Calculated properties

Task: estimate the r2SCAN+rVV10 result for a single Co adatom on bare TaC(100) (remark: functionals disagree on its spin).
Answer: distance to the closest C atom at the energetically most favorable site 1.82 Å, elevation above the unadsorbed surface's outermost atom at the energetically lowest site 1.71 Å, Bader charge at the lowest-energy site -0.04 e and adatom local spin magnetic moment, magnitude, by Hirshfeld analysis at the energetically most favourable site 2.21 Bohr magnetons

Task: estimate the PBEsol result for an isolated Co atom on Rh(111) precovered with 1/4 monolayer of C (remark: the added element's arrangement is assumed).
Answer: distance to the closest C atom at the energetically most favorable site 1.78 Å, elevation above the unadsorbed surface's outermost atom at the energetically lowest site 0.92 Å, Bader charge at the lowest-energy site 0.55 e and adatom local spin magnetic moment, magnitude, by Hirshfeld analysis at the energetically most favourable site 0.82 Bohr magnetons

Task: estimate the r2SCAN+rVV10 result for a single Zr adatom on bare TiC(100).
Answer: distance to the closest C atom at the energetically most favorable site 2.18 Å, elevation above the unadsorbed surface's outermost atom at the energetically lowest site 1.88 Å, Bader charge at the lowest-energy site 1.12 e and adatom local spin magnetic moment, magnitude, by Hirshfeld analysis at the energetically most favourable site 1.14 Bohr magnetons